Calculated properties

Within B3LYP, MgPb2SSe2 in #156 (remark: doubtful: this method may have relaxed the cell to another structure than the given one) is found to have a theoretical band gap of 1.6 eV.
Al6WO12 in #148 (external pressure of 6 GPa) was studied in DFT-PBEsol, where its theoretical band gap equals 3.2 eV.
NbN in #160 was studied in optB88-vdW, where its theoretical band gap equals 0.0 eV. As measured, NbN (phase not stated) has a band gap of 0 eV (a metal, no gap).
D022 TaPd3 in I4/mmm (+2.4% uniaxial strain along [100]) was studied in v2-sregTM, where its theoretical band gap equals 0.0 eV.
Within DFT-PBEsol, AuGaSe2 in #84 ((110) in-plane biaxial strain of -1%) is found to have a theoretical band gap of 1.8 eV.
Al2SiS in #122 (under uniaxial strain of +2% in the [100] direction) was studied in TASK, where its theoretical band gap equals 1.9 eV.
Zr3C in #12 was studied in optB88-vdW, where its theoretical band gap equals 0.0 eV.
CsRbLi2I4 in #44 ((100) in-plane biaxial strain of -1%) was studied in DFT-HSE06, where its theoretical band gap equals 4.6 eV.
KHfO3 in #12 was studied in DFT-HSE06, where its theoretical band gap equals 5.5 eV.
Within DFT-HSE06, BeBiO3 in R3 is found to have a theoretical band gap of 2.2 eV.
Within DSH, FrAu2CuSe2 in #12 (under uniaxial strain of -1% in the [010] direction) is found to have a theoretical band gap of 3.0 eV.
Pb2AlTaO6 in #123 was studied in SCAN, where its theoretical band gap equals 2.0 eV.